First-principles data

Task: estimate the PET-OMAD-S (machine-learned potential) result for Si1 Te6 W6 Zn1 (space group P-6).
Answer: formation enthalpy 0.2 eV per atom

Q: What does GGA-PBE give for ordered Sn0.5Ge0.25Si0.25 (space group Pmm2)?
A: The formation enthalpy is 0.1 eV per atom.

Task: estimate the SevenNet-0 (machine-learned potential) result for K2NiF4-type Ca2SiO4 (space group I4/mmm).
Answer: formation enthalpy -2.9 eV per atom
Experiment gives Ca2SiO4 (β, P21/c) a formation enthalpy of -2308.5 kJ/mol (298 K).

Task: estimate the SevenNet-l3i5 (machine-learned potential) result for Hg1 Pd2 Sb1 (space group Fm-3m).
Answer: formation enthalpy -0.2 eV per atom

Q: What does r²SCAN give for Fe1 H2 In1 O4 (space group Pm) (remark: doubtful: it includes the strain energy of another functional's geometry)?
A: The formation enthalpy is -1.4 eV per atom.

Task: estimate the PBE+D3 result for Ba1 Cu2 La2 O6 (space group I4/mmm).
Answer: formation enthalpy -2.3 eV per atom

Task: estimate the rVV10 result for AlBN2 (space group Cm).
Answer: formation enthalpy -0.8 eV per atom

Q: What does r2SCAN+rVV10 give for PbSiSb2 (space group R3m)?
A: The formation enthalpy is 0.2 eV per atom.

Task: estimate the r2SCAN+D3(BJ) result for Ge1 Mg1 O7 Si2 (space group C2).
Answer: formation enthalpy -2.7 eV per atom

Q: What does GGA-PBEsol give for TiSiO4 (space group F-43m) (remark: doubtful: it includes the strain energy of another functional's geometry)?
A: The formation enthalpy is -2.9 eV per atom.

Q: What does TPSS give for Sr2TiSnO6 (space group P4/mbm) (remark: doubtful: it includes the strain energy of another functional's geometry)?
A: The formation enthalpy is -2.8 eV per atom.

Q: What does WC give for Al1 Cu1 Ni1 Ti1 (space group P4mm) (remark: doubtful: it includes the strain energy of another functional's geometry)?
A: The formation enthalpy is -0.4 eV per atom.